DFT results

According to DFT-PBEsol, the band of the Si-O stretch of OH bonded to Si (mixed with the motion of the slab's own bonds; the lower in wavenumber of 2 such; one mode per cell) on α-quartz SiO2(0001) with 9.7 geminal silanols per nm² (supercell cross-section 1.4 nm²) (remark: such values missed their lab check in r2SCAN+rVV10; less sure, as it couples to atoms that were held) has a harmonic frequency ω of 876 1/cm.